DFT results

[transition-state theory on r2SCAN+rVV10 with PBEsol's prefactor] a single Zn adatom at a close-packed step of V(110) (remark: this method missed its lab check on barriers; the program warned about an electronic state): interlayer mass-transport rate per path, hopping mechanism, downward, at 25 °C = 0.72 s⁻¹, interlayer mass-transport rate per path, hopping mechanism, downward, at 100 °C = 230 s⁻¹, interlayer mass-transport rate per path, hopping mechanism, downward, at 250 °C = 170000 s⁻¹, interlayer mass-transport rate per path, hopping mechanism, downward, at 400 °C = 6.6e+06 s⁻¹
[r2SCAN+rVV10 with spin–orbit coupling] Cl adatom on a freestanding GaTe monolayer (remark: such values missed their lab check): (+/0) defect level above the top of the valence band = 0.24 eV, (+/0) defect level below the bottom of the conduction band = 1.47 eV, (+1/0) charge transition level relative to the vacuum level = -5.17 eV, (0/-) defect level above the top of the valence band = 0.70 eV, (0/-) defect level below the bottom of the conduction band = 1.01 eV, (0/-1) charge transition level relative to the vacuum level = -4.71 eV
[ωB97X-D3(BJ)] the reactant complex of the gas-phase ligand exchange Pt(CH3)2(CO)2 + AlH3 → PtH(CH3)(CO)2 + AlH2(CH3), singlet: r(Al–C) for the bond made in the reaction = 3.18 angstrom, Mayer bond index of the Al-C bond that the reaction creates = 0.07
[rev-vdW-DF2] HCOOH* dissociation to COOH* + H* on CO/Ir(211) with 9.1 CO species/nm², slab cell with a surface area of 1.09 nm² (remark: not checked against measurements): energy change of the surface reaction, each species adsorbed on its own = -0.42 eV
[HSE06 on r2SCAN geometries] amorphous indium-zinc oxide (5:1 In:Zn), O atom (bonded to 3 In; to 4 In without the defect; 3.15 Å from the defect) at an O vacancy holding one H (charge -1; as H on metal; the missing O was bonded to 3 In; nearest metals In at 1.7 Å, In at 1.9 Å, In at 2.3 Å, Zn at 3.0 Å and In at 3.8 Å) (remark: such values missed their lab check; a learned potential made the glass; it may ionize in a larger cell; metals trap two of the electrons, and in HSE06 such forms are almost never as stable as charge +1): oxygen-17 quadrupolar coupling C_Q = 4.33 MHz
[DFT (r2SCAN)] orthorhombic NiSi (nickel monosilicide) (Pnma), niobium impurity atoms dissolved, element-rich limits at μi = μi(pure element) or where a vacancy formation energy reaches zero, other compounds neglected (remark: not checked against measurements; this route is in doubt): equilibrium Ea for interstitial diffusion from the ground-state site, Ni-rich = 4.09 eV, equilibrium Ea for interstitial diffusion from the ground-state site, Si-rich = 4.00 eV
[r2SCAN+rVV10] Ge(100)-(2×1), with one H on each dimer atom, band of the N-C stretch of CH2 bonded to C and N (mixed with the N-C stretch of CH3 bonded to N; the lower in wavenumber of 2 such; one mode per cell) at the reacting site after the step Ge-H* + Hf(NEtMe)4 → Ge-Hf(NEtMe)3* + HNEtMe, 1.3 nm² cell (remark: the product may have lower forms): average bond length for the stretching mode = 1.454 angstrom, Cartesian interatomic force constant along the bond = 19.2 eV/Å², contribution of the assigned motion to the band = 40 %
[RPBE on rescaled PBEsol geometries] cubic Pt (platinum) (Fm3̄m), freestanding 1.13-nm-thick (111)-oriented thin film, slab of 5 atomic layers, ordered O adlayer (7.5 atoms/nm²) on the top surface: DOS at EF per conductor atom = 1.88 states/(eV atom)
[DD-RSH-CAM] HfZrO₄ (hafnium zirconate) (P1̄), K at the Zr position, ordered alloy: nearest-neighbour distance dNN of K (neighbour: O), charge +1 = 2.30 angstrom, magnitude of the K displacement from its lattice site for defect charge +1 = 0.33 angstrom, nearest-neighbour distance dNN of K (neighbour: O), charge 0 = 2.30 angstrom, magnitude of the K displacement from its lattice site for defect charge 0 = 0.24 angstrom, nearest-neighbour distance dNN of K (neighbour: O), charge -1 = 2.33 angstrom, magnitude of the K displacement from its lattice site for defect charge -1 = 0.20 angstrom
[RPBE on r2SCAN geometries] orthorhombic IrSi (iridium monosilicide) (Pnma), Co diffusion via vacancies, substitutional on the Si site, paired with a Si vacancy, b < a < c setting (remark: not checked against measurements): binding energy of the solute–vacancy pair (positive values mean binding) = 0.29 eV
[DFT (PBEsol)] Nb_5 cluster on hydroxylated α-Al₂O₃(0001) with 15.3 bridging OH groups per nm², no reaction with the surface (remark: the same calculation in r2SCAN+rVV10 missed its lab check; may include a change of the surface itself; rests on an intact structure that is metastable against reacting with the surface): energy change on going from the flat-lying to the heaped or upright form = -2.26 eV
[DD-PBE0 on HSE06 geometries] rutile TiO2 (P42/mnm), Mg on Ti's site next to Mg on Ti's site, charge -1, spin 1/2, about C1 symmetry, nucleus: Mg with 6 O at 1.90 to 2.07 Å, part of the defect, 2.07 Å from the atom with the most spin (remark: this charge is never the stable one; the sign means little, as η is near 1): ²⁵Mg quadrupolar coupling constant CQ = 3.95 MHz
[ωB97M-V/SMD//B3LYP-D4] F⁻-induced cleavage of the Ge–O bond in a Ge(OH)F₂-OSiH₃ cluster representing the oxide of SiGe in water, microsolvated by 3 extra waters, 1 mol/L etchant, associative route (remark: this method missed its lab check): free energy of the pre-reaction complex with respect to the isolated reactants at 25 °C = 17.9 kJ/mol, Gibbs energy of activation Δ‡G for TS1 measured from the isolated reactants (formation of the Ge-O bond, 25 °C) = 18.3 kJ/mol, ΔG(INT1, adduct) at 25 °C relative to separated reactants = -11.7 kJ/mol, ΔG(separated reactants → adduct Int2) at 25 °C = -28.9 kJ/mol, G(TS3) − ΣG(isolated reactants) for Ge–F bond making with H transfer at 25 °C = 2.6 kJ/mol, Int3 adduct free energy vs. free reactants (25 °C) = -3.4 kJ/mol
[rev-vdW-DF2//r2SCAN+rVV10] amorphous Si₃N₄ functionalized with NH₂ (4.3/nm²) and NH (4.3/nm²), etch step (*N)3Si(NH2) + HF(g) + HF(g) → (*N)3SiF + HF(g) + NH3(g) (HF replacing NH2, with a second HF as the proton's relay), initial d(Si-N) = 1.72, 1.75, 1.77, 1.77 Å at the reacting Si, 1.72 Å bond broken, cell area 1.16 nm² (remark: r2SCAN+rVV10 missed its lab check on barriers; a higher saddle may lie on the way; its edge-sharing tetrahedra may be unusually reactive; one patch of a glass that a learned potential made; one site of one small amorphous model; the saddle covers only a later part of the step; the saddle covers only part of the step; the surface is metastable, as it has a lower form): transition-state energy relative to the adsorbed products = 1.15 eV
[rev-vdW-DF2//r2SCAN+rVV10] RuAl(110) surface carrying 6.0 Cl atoms per nm² on its terrace, etch step *RuCl + *Cl → RuCl2(g) (the Ru is an adatom, and takes Cl from the terrace), 1.00 nm² slab cell (remark: not checked against measurements; its electronic state is in doubt; r2SCAN+rVV10's magnetism here may be an artefact; the open-shell product is less sure): energy change of reaction through to fully separated products = 4.51 eV, energy to desorb the gaseous product = 4.39 eV, desorption energy of the gas-phase product from its most stable adsorbed configuration found = 4.40 eV
[hybrid DFT (HSE06)] 4H-SiC (P63mc), C on Si's site next to Mg on Si's site, 4H polytype, charge +1, spin 3/2, on the hexagonal site of Si and the quasi-cubic site of Si, about Cs symmetry, nucleus: Mg with 4 C at 2.13 to 2.24 Å, part of the defect, 3.02 Å from the atom with the most spin (remark: the isotropic part lacks core polarization): smallest-magnitude principal value of the ²⁵Mg hyperfine tensor = 7.61 MHz, intermediate-magnitude principal value of the ²⁵Mg hyperfine tensor = 8.11 MHz, ²⁵Mg HFC principal component Aii (largest in magnitude) = 10.6 MHz
[rev-vdW-DF2] TiI₄/Al₃Ti(110) (Al termination, CH₃CH(CH₂)CH₃ precoverage 3.6 nm⁻²), slab cell with a surface area of 1.4 nm² (remark: it may split as it lands): Bader net charge Q_ads = -0.14 e, ΔΦ (after minus before adsorption) = 0.36 eV, highest harmonic wavenumber of the adsorbate = 314 1/cm
[r2SCAN on r2SCAN+rVV10 geometries] hydroxylated β-Ga2O3(010), with 5.8 terminal OH and 5.8 bridging OH per nm², surface Ga atom (bonded to 5 O, and to O of the adsorbate; 1.7 Å below the adsorbate-free surface's top heavy atom) beside the adsorbed product of the step O-ZnEt* + H2O → O-Zn(OH)* + C2H6 (earlier: ZnEt2 binds at O-H and loses Et as C2H6), coverage 0.73 per nm² (remark: the product may have lower forms): initial-state Bader charge of Ga (no core hole) = 2.01 e, Bader atomic charge q(Ga) in the core-hole final state, hole charge counted = 2.42 e
[ωB97M-V/SMD//B3LYP-D4 with no outer waters] substitution of C₃H₄N₂ for H₂O in aqueous [Pt(C₃H₄N₂)(H₂O)₃]²⁺ to form [Pt(C₃H₄N₂)₂(H₂O)₂]²⁺, ligand, in any protonation state: imidazole (remark: this method missed its lab check; the method's mean absolute error on like measurements is 9.3 log units): log10 of the association constant at 25 °C = 15.0, standard molar Gibbs energy of reaction at 25 °C = -85.4 kJ/mol
[harmonic transition-state theory on optB88-vdW//rev-vdW-DF2] dissociation of adsorbed W(CH₃)₆ into adsorbed W(CH₃)₅ and CH₃ on the Si-terminated (112) surface of tetragonal WSi₂ carrying 7.2 H atoms per nm², slab cell with a surface area of 1.24 nm² (remark: the same calculation in rev-vdW-DF2 missed its lab check on clean surfaces' barriers; any barrier to entering the layer is left out; may be too fast, as any rise to the separated fragments isn't counted): log10(reaction probability per collision from the gas) at 300 °C, site blocking by the layer ignored = -4.6
[PBEsol on HSE06 geometries] Si₃N₄ on polar Al₀.₂₅Ga₀.₇₅N surfaces, N vacancy (charge +3; 5.3 Å into the amorphous Si3N4 from the interface at the N face (000-1) of Al0.25Ga0.75N; nearest its centre are N at 2.2 Å, Si at 2.4 Å and Si at 2.6 Å) in a stack (remark: atoms' shifts narrowly missed their lab check; one small model of the interface; includes a wider rearrangement of the stack; atoms move off their sites): defect-induced chemical shift of the nitrogen 1s binding energy (initial state, one atom, higher-valued of 2 environments at 2.8 Å from the defect centre) = 0.83 eV, defect-induced ΔEB(N 1s) (initial state, one atom 2.9 Å from the defect center, lower of 2 distinct values there) = 0.77 eV, defect-induced chemical shift of the nitrogen 1s binding energy (initial state, one atom, higher-valued of 2 environments at 2.9 Å from the defect centre) = 1.08 eV, initial-state shift in the 2p binding energy of one silicon atom caused by the defect centered 2.9 Å away = 0.80 eV, initial-state shift in the 2p binding energy of one silicon atom caused by the defect centered 3.1 Å away = 1.22 eV, initial-state shift in the 2p binding energy of one silicon atom caused by the defect centered 3.2 Å away = 0.75 eV
[hybrid DFT (HSE06)] rutile SnO2 (P42/mnm), Al on Sn's site next to Ta on Sn's site, in its lowest form at each charge (remark: not checked against measurements): relaxation volume at charge +1, Fermi level at the top of the valence band = -8.8 Å3, relaxation volume (charge state +1, electron reservoir at the CBM) = 0.0 Å3
[DD-PBE0 on HSE06 geometries] AlN (aluminium nitride), W at the Al position, charge +2, spin 1/2, about Cs symmetry, nucleus: Al with 4 N at 1.85 to 1.99 Å, 3.05 Å from the atom with the most spin, mean of 2 alike (remark: the isotropic part lacks core polarization): isotropic component of the aluminum-27 hyperfine interaction = 7.67 MHz, ²⁷Al anisotropic hyperfine constant b (A∥ = a + 2b) = 0.68 MHz
[DFT (r2SCAN)] wurtzite beryllia (P6₃mc), In in an interstitial position, lowest-energy state along the hop path (remark: a rival form or path lies close; not checked against measurements): relaxation volume at charge +1, Fermi level at the top of the valence band = 26.6 Å3, relaxation volume (charge state +1, electron reservoir at the CBM) = 34.6 Å3
[HISS] H_i in the interfacial region of HfO₂ on Ge(001), 5.3 Å into the Ge from interface 2, lower (001) face of Ge against HfO₂, bonded to 2 Ge at charge +1 and to 1 Ge at charge -1 (remark: one site in one model; its depth differs with its charge; the same calculation in HSE06 missed its lab check): effective electron correlation energy, U_eff, of the defect in charge state 0 = -0.34 eV
[PBEsol on HSE06 geometries] zinc-blende InP (F-43m), Ge on P's site, charge 0, spin 1/2, about C1 symmetry, nucleus: P with 4 In at 2.56 to 2.58 Å, 4.19 Å from the atom with the most spin (remark: sensitive to the k-mesh): atomic spin population (Voronoi partitioning) = 0.058 electrons
[LAK ΔSCF on r2SCAN geometries] amorphous gallium-zinc oxide (5:1 Ga:Zn), Zn atom (neighbours O at 1.87, 1.98, 2.00 and 2.47 Å; nearest metal Zn at 2.87 Å; 3.32 Å from the defect) at an O vacancy (charge +2; the missing O was bonded to 3 Ga; nearest metals Ga at 2.3 Å, Ga at 2.3 Å, Ga at 2.9 Å, Ga at 3.0 Å and Zn at 3.3 Å) (remark: not checked against measurements; a learned potential made the glass; includes a lasting rearrangement of the glass; without the cell's charged background, about 0.2 eV higher per unit of positive charge): Zn 2p BE shift vs. mean Zn BE of the defect-free film = 0.58 eV
[DFT (PBEsol)] (111) surface of MgO, hydroxylated with 13.1 bridging OH per nm², band of the bend of OH bonded to three Mg (the highest in wavenumber of 4 such; one mode per cell) at the reacting site after the step O-H* + Hf(NMe2)4 → O-Hf(NMe2)3* + HNMe2, 0.9 nm² per periodic cell (remark: such values missed their lab check in r2SCAN+rVV10; the product may have lower forms): harmonic vibrational frequency = 929 1/cm
[HSE06 ΔSCF on r2SCAN+rVV10 geometries] fluorinated m-HfO₂(1̄11) at a coverage of 18.3 F atoms nm⁻², surface Hf atom (bonded to 3 O and 4 F, and to F of the adsorbate; 2.1 Å below the adsorbate-free surface's top heavy atom) beside intact adsorbed HF, coverage = 0.76/nm2 (remark: its lab check passed, but had no case like this; the surface is metastable, as it has a lower form; its calibration, in a metal, may not carry over; a bond of the surface opens; less sure for a transition metal in a compound): Hf 4f7/2 binding energy (referenced to the vacuum level of the adsorbate-free surface, calibrated to one measured line) = 25.04 eV
[LC-ωPBE + transition-state theory with a kT/h prefactor] silicon dangling bond with two Si neighbors and one O neighbor, near the interface between Si(001) and SiO₂, 1.2 Å into the Si from interface 1, total charge 0, reaction: Si• + NH3 → Si-NH2 + H (remark: one path at one site in one model; the bonds that change differ from those named; the released atom ends up bonded, not free; only one step of a longer route, starting from an intermediate; the products have a lower arrangement; not checked against measurements): log10(k_rev/s⁻¹) with zero-point energy correction at 125 °C = 6.8, log10(k_rev/s⁻¹) with zero-point energy correction at 400 °C = 9.6
[DFT (PBEsol)] a single Mg adatom at a B step (with a triangular microfacet) of Hf(0001) (remark: the same calculation in r2SCAN+rVV10 missed its lab check on barriers): upper-terrace surface diffusion activation energy, hop mechanism = 0.119 eV, barrier to adatom hopping along the ascending step edge, on the lower terrace side = 0.254 eV, hopping barrier for interlayer transport down the step, measured from the upper-edge site = 0.744 eV, Ehrlich–Schwoebel barrier for hopping (step-descent saddle energy minus terrace saddle energy) = 0.667 eV, descent saddle-point energy for the exchange mechanism, relative to the upper-edge adsorption site = 0.915 eV, Ehrlich–Schwöbel barrier via atomic exchange (saddle-point energy at the step minus that on the terrace) = 0.838 eV
[DFT-LDA] a bilayer of α-In2Se3-type Al2Te3 (fourfold side up) on α-In2Se3-type Al2Te3 (fourfold side down) sliding from AbBcA BcAaB to AbBcA CaBbC stacking, sites lettered from the bottom, anions in capitals (remark: not checked against measurements): lattice constant set equal to that of the freestanding monolayer = 4.035 angstrom, peak interlayer shear stress (out of AbBcA BcAaB stacking) = 430 MPa